First-principles data

compound, space group, system, theory, DOS near EF (about ±0.4 eV) [states/eV per atom], E(ε) − E(0) [meV atom⁻¹], uniaxial tensile stress (negative in compression) [GPa]
SnGeSi4, P3m1, -0.8% uniaxial strain along [0001], LDA, 0.076, 0.694, -1.280